We ran LAK on r²SCAN geometries on an In atom (neighbours O at 2.08, 2.19, 2.21, 2.22, 2.30 and 2.33 Å; nearest metal Ga at 2.96 Å; 6.39 Å from the defect) at an O vacancy holding one H (charge 0; as H on metal; the missing O was bonded to 1 In and 3 Zn; nearest metals Zn at 1.7 Å, Zn at 1.9 Å, Zn at 2.6 Å, In at 2.7 Å and Ga at 3.2 Å) in amorphous InGaZnO₄ (a-InGaZnO₄) (remark: not checked against measurements; a learned potential made the glass; the isotropic part lacks core polarization; this form is never the stable one in HSE06) and found that its isotropic ¹¹⁵In hyperfine coupling is 20.8 MHz, its principal ¹¹⁵In hyperfine value (smallest in size) is 20.3 MHz, its principal ¹¹⁵In hyperfine value (middle in size) is 20.3 MHz and its principal ¹¹⁵In hyperfine value (largest in size) is 21.7 MHz. We ran r²SCAN with HSE06 band edges + a hydrogenic model with r²SCAN's band mass on the point defect Rh_C in β-silicon carbide (remark: less sure for a partly filled d or f shell) and found that its transition level above valence band (+1/0) is 2.19 eV and its transition level below conduction band (+1/0) is 0.04 eV. When reacted Ta(NMe2)5 (split into C10H28N5Ta (on Ir and O) and 2 × H (on Ir)) on Ir(111), with a quarter layer of O in fcc hollows (2×2) (coverage 0.98 per nm²) is calculated with r²SCAN on r²SCAN+rVV10 geometries (remark: other products may be lower), the work function with the adsorbate is 3.86 eV. When one Cs atom on free-standing pristine graphene (where it lands) is calculated with r²SCAN+rVV10 (remark: the spin state depends on the k-mesh), the Hirshfeld moment of Cs is 0.00 μB and the net spin moment is 0 μB. When the reaction SiHBr* → SiBr* + H* on Si-terminated tetragonal MoSi2(112) is calculated with r²SCAN+rVV10//rev-vdW-DF2 (remark: not checked against measurements; the surface itself rearranges), the reaction energy (each species adsorbed separately) is -0.19 eV. We ran r²SCAN+rVV10 on one CH₄ molecule interacting with a free-standing graphene sheet with a naphthalene-shaped ten-atom vacancy whose 8 edge atoms are each bonded to one H atom (at the transition state for passing through) and found that its imaginary wavenumber along the path with the sheet held still is 119 cm-1. When TS2 for aqueous Si–N hydrolysis of Si(OH)₃-NHBH₂ (SiBN cluster model) by H2O (3 further explicit waters, in pure water, associative path; at this point: Si-N breaks and H transfer) is calculated with B3LYP-D4/C-PCM, the Si-N distance (bond to the leaving group) is 1.917 Å and the magnitude of the imaginary frequency is 956 cm-1. We ran DFT (r2SCAN) on the point defect F_O in m-zirconia (charge +1, on the O site with 3 Zr at 2.05 to 2.16 Å) (remark: such values missed their lab check) and found that its initial-state O 1s binding-energy shift from the perfect crystal (one atom 3.3 Å from the defect's centre) is 0.19 eV, its initial-state O 1s binding-energy shift from the perfect crystal (one atom 3.6 Å from the defect's centre) is 0.23 eV, its initial-state O 1s binding-energy shift from the perfect crystal (one atom 4.0 Å from the defect's centre) is 0.33 eV, its initial-state O 1s binding-energy shift from the perfect crystal (one atom 4.1 Å from the defect's centre) is 0.27 eV, its initial-state O 1s binding-energy shift from the perfect crystal (one atom 4.3 Å from the defect's centre, the lower in value of 2 sorts there) is 0.29 eV and its initial-state O 1s binding-energy shift from the perfect crystal (one atom 4.3 Å from the defect's centre, the higher in value of 2 sorts there) is 0.37 eV. We ran r²SCAN with HSE06 band edges on the point defect Alᵢ in α-silicon nitride (P31c, trigonal) (in the growth that favours it most, with chemical potentials relative to the elements of -1.03 eV for Al) (remark: a lower state may be missing; not checked against measurements) and found that its formation energy with Fermi level at valence band top (charge +2) is -0.54 eV, its formation energy with Fermi level at valence band top (charge -2) is 14.11 eV and its formation energy with Fermi level at valence band top (charge -3) is 19.13 eV. When a parallel bilayer of CdI2-type PbCl2 on InSe with its upper layer shifted 5/6 of the cell's long diagonal from AbbA AbC stacking (sites lettered from the bottom, anions in capitals, strained to a common lattice, AbbA BcA is at 1/3) is calculated with r²SCAN+rVV10 (remark: not checked against measurements), the energy relative to AbbA BcA stacking is 48.03 meV per unit cell, the interlayer spacing between the facing atomic planes is 3.468 Å and the electrostatic potential step (vacuum above minus below) is 30.0 mV. When Si at the W Σ3 (112) symmetric tilt GB with [11̄0] tilt axis (bcc) (substituting on the most compressed W site, one solute atom per 0.74 nm²) is calculated with DFT (r2SCAN) (remark: this method missed its lab check), the segregation energy from a substitutional site in bulk W (negative if bound) is 0.04 eV. We ran r²SCAN+rVV10 on an O atom (in OH; bonded to H, and to Si of the surface) of reacted atomic O (turned into OH (with H from the slab, on Si)) on α-cristobalite SiO2(101) with 4.9 Si-H per nm² (coverage 0.61 per nm²) (remark: other products may be lower) and found that its bond length O-H is 0.96 Å, its bond length O-Si (to the surface) is 1.62 Å and its height above the adsorbate-free surface's top heavy atom is 1.0 Å. When the etch step HF(g) → F (on 3 Co) + H (on 3 Co) (HF breaking its H-F bond) on clean Co(0001) (0.84 nm² cell) is calculated with transition-state theory on rev-vdW-DF2//r²SCAN+rVV10 (remark: not checked against measurements), the log10 of the rate of crossing the barrier in s⁻¹ (from the gas at 1 Torr, per free site, 25 °C) is 0.2, the log10 of the rate of crossing the barrier in s⁻¹ (from the gas at 1 Torr, per free site, 250 °C) is 1.6, the log10 of the rate of crossing the barrier in s⁻¹ (from the gas at 1 Torr, per free site, 600 °C) is 2.6 and the log10 of the rate constant of crossing the barrier in s⁻¹ (from the adsorbed state, 25 °C) is 6.6. When the gas-phase dissociative electron attachment e⁻ + SnCl(NMe2)2 → SnCl(NMe2) + NMe2⁻ is calculated with r²SCAN-D4//ωB97X-D3(BJ) (remark: not checked against measurements), the thermochemical threshold energy at 0 K is 0.34 eV. When a P4mm BaTiO₃(001) slab between two IrO₂-terminated SrIrO₃(001) electrodes held at the same potential (17 cation planes thick, ending in BaO, cubic perovskite SrIrO3 strained to fit the film, abrupt single-domain model) is calculated with r²SCAN+rVV10 (remark: not checked against measurements; a band edge is near the Fermi level in r2SCAN+rVV10, so carriers may spill into the film), the out-of-plane polarization in the film's middle as a share of the bulk's is 54 %. We ran rev-vdW-DF2//r²SCAN+rVV10 on atomic F adsorbed on Si(111), with one F on each top Si atom (coverage 0.87 per nm²) (remark: not checked against measurements; an idealized termination; a bond of the surface opens) and found that its adsorption energy (negative if bound) is -3.64 eV and its adsorption energy (against half a free F2 molecule) is -2.46 eV. We ran DFT (r2SCAN) on an O atom (bonded to 3 In and 1 Ga; to 2 In and 1 Ga without the defect; 2.95 Å from the defect) at interstitial H (charge -1; as a hydroxyl; nearest metals Ga at 2.5 Å, Ga at 2.5 Å, Ga at 2.5 Å, In at 2.5 Å and Ga at 3.1 Å) in amorphous In-Ga oxide (In:Ga = 1:1) (remark: not checked against measurements; a learned potential made the glass; metals trap two of the electrons, and in HSE06 such forms are almost never as stable as charge +1; includes a lasting rearrangement of the glass; without the cell's charged background, about 0.2 eV higher per unit of positive charge; with the core hole its sign may differ) and found that its initial-state O 1s binding-energy shift (relative to its element's mean in the defect-free film) is 0.07 eV and its initial-state O 1s binding-energy shift (relative to the same atom without the defect) is 0.13 eV. When an In atom (bonded to 6 O; 3.35 Å from the defect) at an O vacancy holding one H (charge -1; as H on metal; the missing O was bonded to 2 In and 1 Zn; nearest metals In at 1.6 Å, In at 1.8 Å, Zn at 2.3 Å, In at 3.2 Å and In at 3.3 Å) in amorphous In-Zn-O with In:Zn = 1:1 is calculated with DFT (r2SCAN) (remark: such values missed their lab check, which had only other elements; a learned potential made the glass; the structure isn't a minimum in HSE06; it may ionize in a larger cell; metals trap two of the electrons, and in HSE06 such forms are almost never as stable as charge +1), the quadrupole coupling C_Q of ¹¹⁵In is -164 MHz and the field-gradient asymmetry η is 0.71. When the gas-phase protolysis MoF6 + CH3CH(CH3)OH → Mo(CH3CH(CH3)O)F5 + HF is calculated with transition-state theory with Eckart tunneling on ωB97M-V//ωB97X-D3(BJ) (remark: this method missed its lab check on rates), the log10 of the reaction probability per collision (100 °C, high-pressure limit) is -11.4, the log10 of the reaction probability per collision (200 °C, high-pressure limit) is -10.3, the log10 of the reaction probability per collision (300 °C, high-pressure limit) is -9.6 and the log10 of the reaction probability per collision (400 °C, high-pressure limit) is -9.0. We ran DD-PBE0 on a single F-for-O substitution in an amorphous oxide with cation composition In:Ga:Zn = 2:1:1 (at an O site originally bonded to In at 2.02 Å, In at 2.06 Å, In at 2.12 Å, Fermi level at the conduction band minimum, against ½F2 and ½O2) (remark: a learned potential made the glass; not checked against measurements; one site in one model) and found that its formation energy (charge +1) is -1.12 eV. We ran r²SCAN+rVV10 on Hf-doped anatase TiO₂ (6 Hf replacing Ti per 8 f.u.) (one quasi-random cell, stress-free) (remark: this method missed its lab check; these methods wrongly put other TiO2 phases below rutile) and found that its energy relative to the rutile phase is 18.8 meV per formula unit. We ran r²SCAN-D4//PBE0-D3(BJ) on the gas-phase reaction GaHBr2 → GaHBr + Br (remark: not checked against measurements) and found that its bond dissociation enthalpy at 298 K is 358.9 kJ/mol. When interstitial P in GeAsSe (Pnna) (in the growth that favours it most, with chemical potentials relative to the elements of 0 eV for P) is calculated with r²SCAN+rVV10 with HSE06 band edges (remark: a lower state may be missing; the guest may have taken a host atom's site; not checked against measurements), the formation energy with Fermi level at valence band top (charge +3) is 0.42 eV and the formation energy with Fermi level at valence band top (charge +2) is 0.55 eV. We ran rev-vdW-DF2//r²SCAN+rVV10 on the reaction tBuCOOH → O2CtBu* + H* (by O-H scission; tBuCOOH = pivalic acid) on clean Ru(0001) (1.01 nm² cell) (remark: r2SCAN+rVV10 missed its lab check on barriers) and found that its activation barrier (from the adsorbed state) is 0.39 eV and its transition-state energy (relative to the separated reactants) is -0.66 eV. We ran r²SCAN-D4//ωB97X-D3(BJ) on the SnH₃ + Br⁺ + 2e⁻ channel in the electron ionization of gas-phase SnH₃Br (remark: not checked against measurements) and found that its thermochemical threshold energy at 0 K is 15.20 eV. When the reaction MoOCl4 → MoOCl3* + Cl* at a full inhibitor layer of pyridine (bound by pyridine → C5H4N* + ½ H2; 4.6 per nm²) on clean Mo(110) (1.54 nm² cell) is calculated with rev-vdW-DF2//r²SCAN+rVV10 (remark: not checked against measurements; a higher saddle may lie on the way; the top may be a constrained point on the way into the layer), the transition-state energy (relative to the separated reactants) is -0.32 eV. We ran optB88-vdW//rev-vdW-DF2 on MoF₅* → MoF₄* + F* on the Mo/N-terminated β-Mo₂N(001) surface (remark: this method puts whole depositions too far uphill) and found that its reaction energy (each species adsorbed separately) is -0.36 eV. We ran r²SCAN+rVV10//rev-vdW-DF2 on the decomposition of adsorbed SiI₃N(C(CH₃)(NCH(CH₃)₂))(CH(CH₃)₂) to adsorbed N,N'-diisopropylacetamidinate and adsorbed SiI₃ on the silicon-terminated (111) surface of CoSi₂ (iPr-amd: N,N'-diisopropylacetamidinate) (remark: the same calculation in rev-vdW-DF2 missed its lab check) and found that its energy of the transition state relative to the gas-phase reactant is 1.84 eV. When an isolated neutral Ar–Ba atom pair (lowest electronic state found, relative to the separate atoms) is calculated with scalar-relativistic MP2 (remark: not checked against measurements), the interaction energy (4 Å apart) is 0.040 eV. When the electron-induced heterolytic dissociation RhH(CO)₃ → RhH(CO)₂⁻ + CO⁺ in the gas phase is calculated with B2GP-PLYP-D3(BJ)//ωB97X-D3(BJ) (remark: not checked against measurements), the thermochemical threshold energy at 0 K is 14.22 eV. When the aqueous cleavage of the Hf-N bond of Hf(OH)3-NH2 (a cluster model of the oxidised surface of a nitride of Hf) by HF with H3O⁺ (3 further explicit waters, etchant at 1 mol/L, its parts already together, a path on which the metal first binds the new group) is calculated with LC-ωPBE-D3(BJ)/SMD//B3LYP-D4 (remark: this method missed its lab check; includes the metal's uptake of water; the metal may hold too few waters), the Gibbs energy of the reactant complex relative to the separated reactants (25 °C) is -180.8 kJ/mol, the Gibbs energy of the first transition state relative to the separated reactants (Hf-F forms, 25 °C) is -137.7 kJ/mol, the Gibbs energy of the intermediate relative to the separated reactants (with the bond whole and a new group other than water on the metal, 25 °C) is -207.8 kJ/mol, the Gibbs energy of the second transition state relative to the separated reactants (Hf-N breaks, 25 °C) is -150.3 kJ/mol and the Gibbs energy of the product complex relative to the separated reactants (25 °C) is -221.4 kJ/mol. When the point defect S_O in monoclinic hafnium oxide (charge +1, spin 1/2, on the O site with 3 Hf at a mean 2.08 Å, about C1 symmetry, nucleus: O with 3 Hf at 2.06 to 2.23 Å and 1 S at 2.35 Å, 2.35 Å from the atom with the most spin) is calculated with hybrid DFT (HSE06) (remark: this charge is never the stable one), the principal ¹⁷O hyperfine value (smallest in size) is -6.98 MHz, the principal ¹⁷O hyperfine value (middle in size) is -7.76 MHz, the principal ¹⁷O hyperfine value (largest in size) is -143 MHz and the core-polarization part of the isotropic ¹⁷O hyperfine coupling is 38.9 MHz.